[DFT-PBEsol] WAg [#65] (remark: doubtful: it includes the strain energy of another functional's geometry): formation energy = 0.66 eV/atom
[r²SCAN+D3(BJ)] AuCuSn2 [#162], under uniaxial strain of +2.4% in the [1-100] direction: density of states within about 0.4 eV of the Fermi level = 0.318 states/eV per atom, energy relative to the unstrained cell = 2.028 meV/atom, uniaxial stress, positive in tension = 1.165 GPa
[DFT-PBE] B2 ScRu [#221], (001) biaxial strain, ε = +0.75%: density = 7.241 g/cm³, mean distance to the nearest neighbour = 2.792 Å, shortest distance from Ru to its first shell of neighbours = 2.792 Å, longest distance from Ru to its first shell of neighbours = 2.792 Å, strain normal to the (001) plane = -0.558 % [expt.: unstrained ScRu (B2, Pm-3m): density 7.4 g/cm³]
[revPBE] Bi2Te3-type In2Te3 [R-3m]: density of states at the Fermi level = 0.234 states/eV per atom
[PET-OMat-S (machine-learned potential)] MgZnO2 [#156], under uniaxial strain of -1% in the [0001] direction: volume = 12.3 Å³/atom
[DFT-PBEsol] Li4MoCrO8 [#38]: formation energy = -2.11 eV/atom
[PET-MAD-S 1.6 (machine-learned potential)] SiSn [P63mc] (remark: without LO-TO splitting): highest zone-center phonon = 340 cm-1
[rSCAN] AgCrTe2 [#164]: magnetic moment = 0.76 μB/atom